First-principles data

| Crystal | Case | Theory | Remark | Thermodynamically stable charge state with E<sub>F</sub> at the valence band maximum of amorphous InGa<sub>3</sub>Zn<sub>2</sub>O<sub>8</sub> [e] | Stable charge state with the Fermi level at the conduction band minimum of a-InGa<sub>3</sub>Zn<sub>2</sub>O<sub>8</sub> [e] |
|---|---|---|---|---|---|
| Fe on Ga's site near the interface of amorphous Al2O3 on amorphous InGa3Zn2O8 | 0.4 Å into the amorphous InGa3Zn2O8 from interface 1, at a site bonded to 4 O | HISS | one site in one model; shallow levels aren't counted; includes a wider rearrangement of the stack | 3 | -1 |
| C replacing O, plus added H, near the interface of an amorphous HfO<sub>2</sub> layer on amorphous InGa<sub>3</sub>Zn<sub>2</sub>O<sub>8</sub> | 6.8 Å into the amorphous InGa3Zn2O8 from interface 2 | HISS | one site in one model; shallow levels aren't counted; the passivant doesn't stay bonded at the defect; includes a wider rearrangement of the stack | 7 | -1 |